DFT results

[HSE06] cubic BN (F4̄3m), interstitial N (Nᵢ), total spin moment of 1 μB in the 0 charge state and 0 μB in the -1 charge state: trap level E_t − E_v (-/0) = 3.33 eV, trap depth E_c − E_t (-/0) = 2.46 eV
[r2SCAN] monoclinic HfO2 (P21/c), Zr on Hf's site next to interstitial Cu, in its lowest form at each charge (remark: not checked against measurements): trap level E_t − E_v (+/2+) = 1.71 eV, pressure coefficient of the (+2/+1) transition level relative to the valence band maximum = -6 meV/GPa, shift per unit pressure of the (+2/+1) trap depth measured from the conduction band edge, E_C − E_T = 12 meV/GPa
[r2SCAN] Si, C–Te complex (C_Si–Te_Si), total spin moment of 1 μB in the +1 charge state and 0 μB in the 0 charge state (remark: this method missed its lab check): trap level E_t − E_v (0/+) = 0.28 eV, trap depth E_c − E_t (0/+) = 0.49 eV
[HISS] 4H-SiC (P63mc), N on C's site next to O on C's site, on the hexagonal site of C and the hexagonal site of C, net spin 0 μB at charge +3 and 1 μB at charge +2 (remark: the pair isn't bound at some charges; this method missed its lab check): trap level E_t − E_v (2+/3+) = 1.94 eV, trap depth E_c − E_t (2+/3+) = 1.74 eV
[DD-RSH-CAM] cubic ordered In₀.₂₅Al₀.₇₅As (P4̄3m), Nb dopant on an Al site (Nb_Al), ordered alloy (remark: less sure for a partly filled d or f shell): trap level E_t − E_v (0/+) = 0.73 eV, trap depth E_c − E_t (0/+) = 1.53 eV, trap level E_t − E_v (-/0) = 2.07 eV, trap depth E_c − E_t (-/0) = 0.19 eV
[r²SCAN with HSE06 band edges] CaF2 (Fm-3m), Ba on Ca's site (remark: the host's gap may be too narrow): trap level E_t − E_v (-/0) = 9.31 eV, trap depth E_c − E_t (-/0) = 0.14 eV
[HSE06] W-site Mn next to a Se-site O in an unsupported 2H-WSe₂ monolayer (remark: such values missed their lab check): trap level E_t − E_v (2-/-) = 2.20 eV, trap depth E_c − E_t (2-/-) = -0.13 eV, (-1/-2) charge transition level relative to the vacuum level = -3.27 eV
[PBEsol on r²SCAN geometries] added W atom in a-Al₃O₃N, ground-state site in each structural model, averaged over models (remark: not checked against measurements; a learned potential made the glass): trap level E_t − E_v (3+/4+) = 1.24 eV, trap level E_t − E_v (+/3+) = 2.02 eV, trap level E_t − E_v (0/+) = 2.32 eV
[r²SCAN+rVV10 with HSE06 band edges] GaAlSb2 (P-4m2), Na on Al's site, an ordered alloy (remark: spin-orbit coupling matters here, and is left out): trap level E_t − E_v (2-/-) = 0.42 eV, trap depth E_c − E_t (2-/-) = 0.67 eV
[HSE06] rhombohedral LaAlO3 (R-3c), N on O's site (remark: r2SCAN misplaces the host's 4f levels; the host's gap may be too narrow; not checked against measurements): trap level E_t − E_v (0/3+) = 1.38 eV, trap depth E_c − E_t (0/3+) = 4.10 eV, trap level E_t − E_v (-/0) = 1.95 eV, trap depth E_c − E_t (-/0) = 3.53 eV
[HISS] ordered Hf₀.₅Zr₀.₅O₂ (Pc), C dopant on an O site (C_O), 1Hf+2Zr-coordinated O site (mean 2.11 Å), net spin polarization 1 μB in the +1 charge state and 0 μB in the 0 charge state, +1 state taken in its metastable configuration (remark: one charge is never the lowest (negative U); this method missed its lab check): trap level E_t − E_v (0/+) = 3.68 eV, trap depth E_c − E_t (0/+) = 2.82 eV
[DD-r²SCAN] alpha-Al₂O₃ (R3̄c), Mg–vacancy complex (Mg_Al–Va_O), total spin moment of 1 μB in the 0 charge state and 0 μB in the -1 charge state: trap level E_t − E_v (-/0) = 5.88 eV, trap depth E_c − E_t (-/0) = 4.27 eV